SrTa₂O₃(BO₃)₂ (R32, #155); PBEsol, harmonic; lowest optical phonon at Γ (negative if imaginary) by PBEsol 88 cm⁻¹; highest phonon at Γ without the LO shift by PBEsol 1212 cm⁻¹; top of the phonon spectrum by PBEsol 1325 cm⁻¹; mean phonon frequency by PBEsol 466 cm⁻¹; ratio of the lowest phonon gap's upper edge to its lower (1 if there is no gap) by PBEsol 1.23; zero-point energy by PBEsol 86.6 meV per atom